Simulation summary

We ran DFT-r2SCAN on a Mo_Y center in YAG (Al5O12Y3) (Ia-3d, no. 230) and found that its Bader charge on Mo for defect charge state q = +3 is 2.82 e, its Bader charge on Mo for defect charge state q = +2 is 2.57 e, its Bader charge on Mo for defect charge state q = +1 is 2.29 e, its Bader charge on Mo for defect charge state q = 0 is 1.91 e and its Bader charge on Mo for defect charge state q = -1 is 1.39 e.